r2SCAN+rVV10 run on CeAgRbCl6 (P-31c) finished: ab-plane hole mass = 23 mₑ